DFT results

We ran r2SCAN on NH4Cl in P4/nmm and found that its distance of the first peak above the first inflection is 0.5 eV. When copper(I) vanadate (Cu₃VO₄) in I4̄2m, #121 (element: O, hole: whole) is calculated with r2SCAN, the distance of the first peak above the first inflection is 0.5 eV. We ran r2SCAN on Cl₂MgO₆S₂ in P3̄, #147 (element: S, hole: whole) and found that its distance of the first peak above the first inflection is 0.5 eV. We ran r2SCAN on ferruccite (NaBF4) in Cmcm (element: B, hole: whole) and found that its distance of the first peak above the first inflection is 0.4 eV. We ran r2SCAN on disilicon dinitride oxide (Si₂ON₂) in Cmc2₁, #36 (element: O, hole: whole) and found that its distance of the first peak above the first inflection is 0.5 eV. When SO2Cl2 in Fdd2 (element: S, hole: whole) is calculated with r2SCAN, the distance of the first peak above the first inflection is 1.6 eV. We ran r2SCAN on berlinite (aluminium phosphate) in P3₁21, #152 (element: O, hole: whole) and found that its distance of the first peak above the first inflection is 0.6 eV. We ran r2SCAN on Cu₂H₁₂N₄O₄S in P4̄2₁c, #114 (element: O, hole: whole) and found that its distance of the first peak above the first inflection is 1.3 eV.